First-principles data

When Ga on top of diamond(100) is calculated with r2SCAN with HSE06 band edges (remark: this method failed its lab check), the n-SBH is 4.78 eV and the p-SBH is 0.52 eV.

When HfSn on AlGaSb2(110) is calculated with r2SCAN with HSE06 band edges (remark: this method failed its lab check), the n-SBH is 0.30 eV and the p-SBH is 0.54 eV.

We ran r2SCAN+rVV10 with HSE06 band edges on the MgO(110)/Na(110) interface and found that its n-SBH is 2.30 eV.

We ran r2SCAN with HSE06 band edges on HfIr₃ on top of CdS(0001) (remark: this method failed its lab check) and found that its n-SBH is -0.57 eV and its p-SBH is 2.73 eV.

When monolayer MoTe2 on Pt(100) is calculated with r2SCAN+rVV10 with HSE06 band edges (remark: this method failed a lab check: a barrier's change between two contacts, against spectra), the n-SBH is 0.814 eV and the p-SBH is 0.562 eV.

When the CaWO₄(112)/Cu(001) interface is calculated with r2SCAN+rVV10 with HSE06 band edges, the n-SBH is 1.29 eV.

When YB₁₂ on top of ZnTe(001) is calculated with r2SCAN with HSE06 band edges (remark: this method failed its lab check), the n-SBH is 0.35 eV and the p-SBH is 1.61 eV.

When a hexagonal TaB₂(101̄1) contact on cubic Na₂O(110) is calculated with r2SCAN+rVV10 with HSE06 band edges (remark: this method failed a lab check: a barrier's change between two metals on one substrate), the n-SBH is 0.31 eV and the p-SBH is 3.28 eV.

When Au₃Cu on top of AlN(0001̄) is calculated with r2SCAN with HSE06 band edges (remark: this method failed its lab check), the n-SBH is 4.54 eV and the p-SBH is 1.07 eV.

We ran r2SCAN+rVV10 with HSE06 band edges on a TiSi₂(111) [Fddd] contact on tetragonal MgF₂(100) (remark: this method failed a lab check: a barrier's change between two metals on one substrate) and found that its n-SBH is 2.73 eV and its p-SBH is 6.91 eV.

We ran r2SCAN+rVV10 with HSE06 band edges on 1L PtTe₂/Bi(011̄2) (remark: this method failed a lab check: a barrier's change between two contacts, against spectra) and found that its n-SBH is 0.578 eV and its p-SBH is 0.074 eV.

When MgCu₂ on top of AlGaN₂(0001) is calculated with r2SCAN with HSE06 band edges (remark: this method failed its lab check), the n-SBH is 2.22 eV and the p-SBH is 1.96 eV.

We ran r2SCAN+rVV10 with HSE06 band edges on Fd-3m ZrW2(110) on R3m GeTe(11-20) (remark: this method failed a lab check: a barrier's change between two metals on one substrate) and found that its n-SBH is 0.51 eV.

We ran r2SCAN with HSE06 band edges on TaPt₃ on top of 4H-SiC(0001) (remark: this method failed its lab check) and found that its n-SBH is 1.56 eV and its p-SBH is 1.57 eV.

When Mg2Cu on GaN(000-1) is calculated with r2SCAN with HSE06 band edges (remark: this method failed its lab check), the n-SBH is 0.44 eV and the p-SBH is 2.71 eV.

We ran r2SCAN with HSE06 band edges on Ca₅Ag₃ on top of Si(100) (remark: this method failed its lab check) and found that its n-SBH is 0.02 eV and its p-SBH is 1.10 eV.